Calculated properties

* amorphous InGaZnO4 of low density (5.53 g/cm³), Zn atom (bonded to 4 O; 3.43 Å from the defect) at an O vacancy holding one H (charge +1; as H on metal; the missing O was bonded to 1 Ga and 3 Zn; nearest metals Ga at 1.9 Å, Zn at 2.1 Å, Zn at 2.7 Å, Zn at 3.3 Å and Zn at 3.4 Å): DFT (r2SCAN) (remark: not checked against measurements; a learned potential made the glass; without the cell's charged background, about 0.2 eV higher per unit of positive charge; with the core hole its sign may differ) initial-state zinc 1s core-electron binding energy minus its mean value in the film without defects -0.06 eV, initial-state ΔBE(Zn 1s) vs. the same atom without the defect -0.03 eV